Calculated properties

Within optB88-vdW, hexagonal HfZrSnC (space group P-6m2) is found to have a formation energy of -0.85 eV/atom.
monoclinic CsRbK2Au2P2 (space group Pm) was studied in hybrid DFT (HSE06), where its formation energy equals -0.49 eV/atom.